Computed values

In-Ga-Zn oxide (amorphous, 1:3:2 metal atomic ratio), O atom (bonded to 1 In and 2 Ga; 2.45 Å from the defect) at an O vacancy (charge +2; the missing O was bonded to 2 In and 1 Ga; nearest metals Ga at 2.0 Å, Ga at 2.4 Å, In at 2.4 Å, In at 3.0 Å and Ga at 3.0 Å) / DFT-r2SCAN (remark: such values missed their lab check; a learned potential made the glass; includes a lasting rearrangement of the glass) / ¹⁷O quadrupolar coupling constant C_Q 5.45 MHz / asymmetry ηQ of the quadrupole coupling tensor 0.32